Formula, System, Theory, Mean coordination bond length ⟨Sr–O_lig⟩ [Å], Mean bond length from Sr to the ligand's OH [Å], Sr–O(H) bond length (avg.) [Å], Average Sr–O distance to the coordinated water molecules [Å], "Hydrogen-bond number N_HB (donor: solute, acceptor: outer waters)", Number of hydrogen bonds donated to the solute by outer-shell water molecules
[Sr(H3SiO4)(OH)(H2O)5] dissolved in water, "square antiprismatic, singlet, ligand bound by 1 O and 1 OH, protonated at O ×2 and coordinated O; ligand, in any protonation state: silicate", B3LYP-D4/C-PCM with 12 explicit outer waters, 2.554, 2.811, 2.619, 2.663, 9, 8